| Crystal | Symmetry | Case | Functional | Result |
|---|---|---|---|---|
| titanium nitride | - | under uniaxial strain of -0.75% in the [111] direction | DFT-PBEsol | electronic density of states near the Fermi level (within about 0.2 eV) 0.402 states/eV per atom; mean magnitude of the group velocity on the Fermi surface 7.311 10⁵ m/s; total energy per atom referenced to zero strain 0.697 meV/atom; uniaxial stress σ (positive in tension) -3.257 GPa |
| trigonal ZrMoSe₃Te | No. 156 | (0001) plane strained biaxially by -0.8% | optB88-vdW | electronic density of states near the Fermi level (within about 0.2 eV) 0.423 states/eV per atom; total energy per atom referenced to zero strain 1.385 meV/atom; mean biaxial stress (tension positive) -0.915 GPa |
| orthorhombic RhCo₃ | No. 65 | - | DFT (LDA) | electronic density of states near the Fermi level (within about 0.2 eV) 1.425 states/eV per atom; near-EF spin polarization -47.48 %; maximum site-projected spin moment 1.814 Bohr magnetons |
| orthorhombic InNi₃ | No. 65 | using the PdNi₃ cell parameters | DFT-PBEsol | electronic density of states near the Fermi level (within about 0.2 eV) 1.014 states/eV per atom; near-EF spin polarization -15.59 %; maximum site-projected spin moment 0.157 Bohr magnetons |
| tetragonal Bi₂RuFeO₆ | No. 123 | under 8 GPa pressure | DFT-PBE | electronic density of states near the Fermi level (within about 0.2 eV) 0.609 states/eV per atom; near-EF spin polarization -41.71 %; maximum site-projected spin moment 2.655 Bohr magnetons |
| cubic ordered Zr₀.₅Ti₀.₅Ir₂ | No. 216 | - | revPBE | electronic density of states near the Fermi level (within about 0.2 eV) 1.085 states/eV per atom |
| rocksalt germanium carbide | No. 225 | - | rSCAN | electronic density of states near the Fermi level (within about 0.2 eV) 0.389 states/eV per atom; mean magnitude of the group velocity on the Fermi surface 7.071 10⁵ m/s |
| rhombohedral InPbTe | No. 166 | under 6 GPa pressure | vdW-DF-cx | electronic density of states near the Fermi level (within about 0.2 eV) 0.365 states/eV per atom |